First-principles data

r²SCAN predicts that the (0001) surface of Hf2TaSe2S4 (R-3m) has a surface energy per unit area of 0.04 J m-2.

r2SCAN+rVV10 gives a (10-12) slab of Ba-Pt compound BaPt (P6_3/mmc) a surface energy per unit area of 0.86 J m-2.

r²SCAN gives a (11-20) slab of TlMo6S8 (thallium molybdenum sulfide) (R-3) a surface energy per unit area of 0.47 J m-2.

r²SCAN gives a (001) slab of Li2BaO2 (lithium barium oxide) (I4/mcm) a surface energy per unit area of 0.61 J m-2.

r2SCAN+rVV10 gives the (131) surface of TiNb2SnH2 (Ama2) a surface energy per unit area of 1.91 J m-2.

r²SCAN predicts that the (101) surface of LaPtSi3 (I4mm) has a surface energy per unit area of 1.24 J m-2.

GGA-PBE gives the (010) surface of CrB-type VB (Cmcm) a surface energy per unit area of 3.77 J m-2.

r2SCAN+rVV10 gives the (101) La2SbO2 surface (I4/mmm) a surface energy per unit area of 0.87 J m-2.